Simulation summary

Within GGA-PBEsol, GeSnSi4N8 (Pm) is found to have a mixing energy relative to GeSi5N8 and GeSn5N8 in the Pm structure of 62.02 meV/atom.

GeSn4SiN8 (Pm) was studied in GGA-PBEsol (remark: doubtful: the cell and its end members may not have kept one structure), where its mixing energy relative to GeSi5N8 and GeSn5N8 in the Pm structure equals 36.83 meV/atom.